Computed values

| formula | symmetry | case | functional | remark | result | measured |
|---|---|---|---|---|---|---|
| K2MgGeO4 | I-4 | - | HSE06+BSE | - | binding energy E_b of the lowest-energy direct exciton 1.085 eV; refractive index at λ = 589 nm from the Bethe–Salpeter equation 1.746 | - |
| potassium hexafluorotantalate | Fm-3m | - | HSE06+BSE | - | binding energy E_b of the lowest-energy direct exciton 4.858 eV; E_X (lowest bright state) 4.546 eV; refractive index at λ = 589 nm from the Bethe–Salpeter equation 1.396 | - |
| yttrium niobate | P2/c | under uniaxial strain of +2.4% in the [100] direction, other dimensions fixed | HSE06+BSE | - | binding energy E_b of the lowest-energy direct exciton 1.118 eV; E_X (lowest bright state) 4.819 eV; refractive index at λ = 589 nm from the Bethe–Salpeter equation 2.232 | - |
| SnSiO4 | I-4 | +4.5% biaxial strain in the (001) plane, other dimensions held | HSE06+BSE | - | binding energy E_b of the lowest-energy direct exciton 1.578 eV; E_X (lowest bright state) 3.958 eV; refractive index at λ = 589 nm from the Bethe–Salpeter equation 1.666 | - |
| rubidium indium molybdate | P-3m1 | - | HSE06+BSE | - | binding energy E_b of the lowest-energy direct exciton 2.483 eV; E_X (lowest bright state) 3.978 eV; refractive index at λ = 589 nm from the Bethe–Salpeter equation 1.804 | - |
| ordered Si0.25Ge0.75O2 | P-4 | -1.2% equibiaxial strain in (001) | HSE06+BSE | - | binding energy E_b of the lowest-energy direct exciton 1.374 eV; E_X (lowest bright state) 4.816 eV; refractive index at λ = 589 nm from the Bethe–Salpeter equation 1.671 | - |
| AsO8Sr3V | R3m | - | HSE06+BSE | - | binding energy E_b of the lowest-energy direct exciton 2.153 eV; E_X (lowest bright state) 3.967 eV; refractive index at λ = 589 nm from the Bethe–Salpeter equation 1.929 | - |
| Ba2MoO8W | I-4 | - | HSE06+BSE | - | binding energy E_b of the lowest-energy direct exciton 2.229 eV; E_X (lowest bright state) 4.689 eV; refractive index at λ = 589 nm from the Bethe–Salpeter equation 1.929 | - |
| strontium aluminum niobate | Fm-3m | +3% equibiaxial strain in (111) | HSE06+BSE | - | binding energy E_b of the lowest-energy direct exciton 0.671 eV; refractive index at λ = 589 nm from the Bethe–Salpeter equation 2.193 | - |
| strontium hexafluorozirconate | Fm-3m | - | G0W0+BSE | - | binding energy E_b of the lowest-energy direct exciton 3.913 eV; E_X (lowest bright state) 7.663 eV; refractive index at λ = 589 nm from the Bethe–Salpeter equation 1.393 | - |
| aluminum niobate | F-43m | - | G0W0+BSE | - | binding energy E_b of the lowest-energy direct exciton 2.888 eV; E_X (lowest bright state) 5.265 eV; refractive index at λ = 589 nm from the Bethe–Salpeter equation 1.582 | - |
| C6MgN6O6Pb2 | R-3 | - | HSE06+BSE | - | binding energy E_b of the lowest-energy direct exciton 0.762 eV; E_X (lowest bright state) 4.383 eV; refractive index at λ = 589 nm from the Bethe–Salpeter equation 2.281 | - |
| ZrSnO4 | I-4m2 | - | HSE06+BSE | - | binding energy E_b of the lowest-energy direct exciton 0.550 eV; E_X (lowest bright state) 4.676 eV; refractive index at λ = 589 nm from the Bethe–Salpeter equation 2.028 | - |
| MgZn2C3N6 | C2/m | - | G0W0+BSE | - | binding energy E_b of the lowest-energy direct exciton 0.742 eV; refractive index at λ = 589 nm from the Bethe–Salpeter equation 2.039 | - |
| tetragonal strontium molybdate | - | +4.5% equibiaxial strain in (100) | HSE06+BSE | - | binding energy E_b of the lowest-energy direct exciton 1.840 eV; E_X (lowest bright state) 3.733 eV; refractive index at λ = 589 nm from the Bethe–Salpeter equation 1.998 | unstrained SrMoO4 (I41/a): refractive index 1.91 (at 589 nm) |
| Cl3Si | R-3 | at 2 GPa | HSE06+BSE | - | binding energy E_b of the lowest-energy direct exciton 1.556 eV; E_X (lowest bright state) 4.859 eV; refractive index at λ = 589 nm from the Bethe–Salpeter equation 1.853 | - |
| CaC2-type barium peroxide | - | -3% equibiaxial strain in (110) | G0W0+BSE | - | binding energy E_b of the lowest-energy direct exciton 0.592 eV; refractive index at λ = 589 nm from the Bethe–Salpeter equation 1.879 | unstrained BaO2 (I4/mmm): refractive index 1.775 (at 589 nm, middle principal value) |
| Al3GaO6 | Cm | - | HSE06+BSE | - | binding energy E_b of the lowest-energy direct exciton 0.571 eV; E_X (lowest bright state) 5.515 eV; refractive index at λ = 589 nm from the Bethe–Salpeter equation 1.783 | - |
| lithium fluoride | P6_3/mmc | - | HSE06+BSE | - | binding energy E_b of the lowest-energy direct exciton 2.222 eV; E_X (lowest bright state) 7.658 eV; refractive index at λ = 589 nm from the Bethe–Salpeter equation 1.432 | LiF (Fm-3m): exciton binding energy 1800 meV, refractive index 1.392 (at 632.8 nm) |
| wurtzite beryllium oxide | - | +1.5% equibiaxial strain in (11-20) | HSE06+BSE | - | binding energy E_b of the lowest-energy direct exciton 0.641 eV; E_X (lowest bright state) 8.568 eV; refractive index at λ = 589 nm from the Bethe–Salpeter equation 1.796 | unstrained BeO (P63mc): refractive index 1.73; unstrained BeO (wurtzite, P63mc): exciton binding energy 175 meV |
| BNbO4 | F-43m | +2% equibiaxial strain in (001) | HSE06+BSE | - | binding energy E_b of the lowest-energy direct exciton 2.064 eV; E_X (lowest bright state) 4.149 eV; refractive index at λ = 589 nm from the Bethe–Salpeter equation 1.769 | - |
| fergusonite lanthanum niobate | C2/c | - | HSE06+BSE | doubtful | binding energy E_b of the lowest-energy direct exciton 0.759 eV; E_X (lowest bright state) 4.909 eV; refractive index at λ = 589 nm from the Bethe–Salpeter equation 2.199 | refractive index 2.2 (at 589 nm, greatest principal value) |
| Ca3AlGa2Si2NbO14 | C2 | +1% uniaxial strain along [100] | HSE06+BSE | - | binding energy E_b of the lowest-energy direct exciton 1.428 eV; E_X (lowest bright state) 4.071 eV; refractive index at λ = 589 nm from the Bethe–Salpeter equation 1.912 | - |
| GaVO4 | Cmcm | - | HSE06+BSE | - | binding energy E_b of the lowest-energy direct exciton 1.114 eV; E_X (lowest bright state) 3.756 eV; refractive index at λ = 589 nm from the Bethe–Salpeter equation 2.141 | - |